Calculated properties

We ran the study of doping limits (r2SCAN, against HSE06's band edges) on PbSc₂Se₄ (P2/m) and found that its lowest Fermi level attainable by p-type doping, referenced to the VBM is 0.18 eV and its n-type Fermi-level limit below E_C is 0.72 eV.